DFT results

ordered CdSe0.5S0.5 (Cmmm) by HSE06 -> calculated band-gap energy 1.93 eV
hexagonal zinc selenide by PBEsol (remark: doubtful: two programs disagree under PBEsol) -> κL along the c axis at 300 K 17.71 W m⁻¹ K⁻¹; vs expt.: ZnSe (F-43m): thermal conductivity 0.19 W/(cm K), or 19 W/(m K) (298 K)
Ta2Co3Cu (R-3m) by EAM (force field) (remark: without LO-TO splitting) -> highest-frequency Γ mode without LO–TO splitting 415 cm⁻¹
NaAlSe2S (Cm) by PBEsol (remark: doubtful: it relaxed to a cell whose proportions differ from the given one's by over 8%) -> volume per atom 23.1 A^3/atom